* crystalline Hf<sub>3</sub>Mo deposited on amorphous Al<sub>2</sub>O<sub>3</sub>: r2SCAN meta-GGA (remark: a learned potential made the glass; this method failed its lab check) eWF 3.791 eV
* crystalline CuPt on amorphous ZrO2: r2SCAN meta-GGA (remark: a learned potential made the glass; this method failed its lab check) eWF 5.133 eV
* Cr<sub>3</sub>Ir deposited on amorphous SiO<sub>2</sub>: r2SCAN meta-GGA (remark: a learned potential made the glass) eWF 4.242 eV, workfunction of the detached gate metal 4.372 eV, ideal work of separation with unrelaxed surfaces 1.367 J m-2
* Co<sub>3</sub>Zr deposited on amorphous HfSiO<sub>4</sub>: r2SCAN meta-GGA (remark: a learned potential made the glass; this method failed a lab check: effective work function on HfO₂) eWF 4.072 eV
* Zn3Si on amorphous ZrO2: r2SCAN meta-GGA (remark: a learned potential made the glass; this method failed a lab check: effective work function on HfO₂) eWF 3.942 eV
* crystalline NbTc on amorphous Al2O3 with 4.5 O/nm² between them: r2SCAN meta-GGA (remark: a learned potential made the glass; this method failed its lab check) eWF 4.146 eV
* Hf<sub>3</sub>W deposited on amorphous HfSiO<sub>4</sub>: r2SCAN meta-GGA (remark: a learned potential made the glass; this method failed a lab check: effective work function on HfO₂) eWF 3.881 eV
* crystalline NbTiN<sub>2</sub> deposited on amorphous Al<sub>2</sub>O<sub>3</sub>, with 2 interfacial O atoms per nm²: r2SCAN meta-GGA (remark: a learned potential made the glass; this method failed its lab check) eWF 4.421 eV
* W<sub>3</sub>Ni deposited on amorphous Al<sub>2</sub>O<sub>3</sub>: r2SCAN meta-GGA (remark: a learned potential made the glass; this method failed a lab check: effective work function on HfO₂) eWF 4.155 eV
* crystalline NiRu on amorphous Al2O3 with 2 O/nm² between them: r2SCAN meta-GGA (remark: a learned potential made the glass; this method failed its lab check) eWF 5.104 eV
* crystalline AlV deposited on amorphous ZrO<sub>2</sub>, with 7 interfacial O atoms per nm²: r2SCAN meta-GGA (remark: a learned potential made the glass; this method failed its lab check) eWF 3.898 eV
* BeNb on amorphous HfO2: r2SCAN meta-GGA (remark: a learned potential made the glass; this method failed a lab check: effective work function on HfO₂) eWF 3.612 eV
* crystalline NbRu on amorphous HfO2 with 2 O/nm² between them: r2SCAN meta-GGA (remark: a learned potential made the glass; this method failed its lab check) eWF 4.194 eV
* largely disordered Au<sub>3</sub>Ir deposited on amorphous HfO<sub>2</sub>, with 4.5 interfacial O atoms per nm²: r2SCAN meta-GGA (remark: a learned potential made the glass; this method failed its lab check) eWF 6.340 eV
* crystalline MoTiN<sub>2</sub> deposited on amorphous Al<sub>2</sub>O<sub>3</sub>: r2SCAN meta-GGA (remark: a learned potential made the glass; this method failed its lab check) eWF 3.566 eV
* crystalline Mo3TiN4 on amorphous Al2O3 with 4.5 O/nm² between them: r2SCAN meta-GGA (remark: a learned potential made the glass; this method failed its lab check) eWF 5.135 eV
* Ga<sub>3</sub>Si deposited on amorphous HfSiO<sub>4</sub>: r2SCAN meta-GGA (remark: a learned potential made the glass; this method failed a lab check: effective work function on HfO₂) eWF 4.197 eV
* crystalline Ti3WC4 on amorphous Al2O3 with 4.5 O/nm² between them: r2SCAN meta-GGA (remark: a learned potential made the glass; this method failed its lab check) eWF 3.878 eV
* largely disordered PbRu deposited on amorphous HfO<sub>2</sub>, with 7 interfacial O atoms per nm²: r2SCAN meta-GGA (remark: a learned potential made the glass; this method failed its lab check) eWF 4.883 eV
* largely disordered Au<sub>3</sub>Hf deposited on amorphous HfSiO<sub>4</sub>, with 4.5 interfacial O atoms per nm²: r2SCAN meta-GGA (remark: a learned potential made the glass; this method failed its lab check) eWF 4.791 eV
* PdZr on amorphous HfO2: r2SCAN meta-GGA (remark: a learned potential made the glass; this method failed a lab check: effective work function on HfO₂) eWF 3.499 eV
* Pd<sub>3</sub>Sn deposited on amorphous HfO<sub>2</sub>: r2SCAN meta-GGA (remark: a learned potential made the glass; this method failed a lab check: effective work function on HfO₂) eWF 4.413 eV
* crystalline Lu3Hf on amorphous Al2O3 with 2 O/nm² between them: r2SCAN meta-GGA (remark: a learned potential made the glass; this method failed its lab check) eWF 3.531 eV
* Y<sub>3</sub>Cd deposited on amorphous Al<sub>2</sub>O<sub>3</sub>: r2SCAN meta-GGA (remark: a learned potential made the glass; this method failed a lab check: effective work function on HfO₂) eWF 3.477 eV
* largely disordered NiTa deposited on amorphous HfO<sub>2</sub>, with 4.5 interfacial O atoms per nm²: r2SCAN meta-GGA (remark: a learned potential made the glass; this method failed its lab check) eWF 4.248 eV
* CaPt deposited on amorphous HfO<sub>2</sub>: r2SCAN meta-GGA (remark: a learned potential made the glass; this method failed a lab check: effective work function on HfO₂) eWF 3.268 eV
* TaW on amorphous Al2O3: r2SCAN meta-GGA (remark: a learned potential made the glass; this method failed a lab check: effective work function on HfO₂) eWF 3.752 eV
* CrHf deposited on amorphous Al<sub>2</sub>O<sub>3</sub>: r2SCAN meta-GGA (remark: a learned potential made the glass; this method failed a lab check: effective work function on HfO₂) eWF 3.568 eV
* Tc<sub>3</sub>Ru deposited on amorphous Al<sub>2</sub>O<sub>3</sub>: r2SCAN meta-GGA (remark: a learned potential made the glass; this method failed a lab check: effective work function on HfO₂) eWF 4.104 eV
* crystalline Nb<sub>3</sub>ScN<sub>4</sub> deposited on amorphous HfSiO<sub>4</sub>, with 2 interfacial O atoms per nm²: r2SCAN meta-GGA (remark: a learned potential made the glass; this method failed its lab check) eWF 4.753 eV
* IrZn on amorphous HfSiO4: r2SCAN meta-GGA (remark: a learned potential made the glass; this method failed a lab check: effective work function on HfO₂) eWF 4.258 eV
* AlBa deposited on amorphous ZrO<sub>2</sub>: r2SCAN meta-GGA (remark: a learned potential made the glass; this method failed a lab check: effective work function on HfO₂) eWF 3.560 eV